First-principles data

With DFT (PBEsol), we obtain for Y3ThP8 in Pm (remark: doubtful: the cell and its end members may not have kept one structure) an E_mix (ref. ThP2 and YP2, both Pnma) of 28.96 meV/atom.